r2SCAN gives Ag(S) Σ11 (113)/[11̄0] symmetric tilt grain boundary, fcc Ag host with S at the boundary (substitutional at the most open Ag site, one solute per 0.70 nm²) (remark: this method missed its lab check) a ΔE_seg (bulk Ag substitutional reference, negative = exothermic segregation) of 0.04 eV.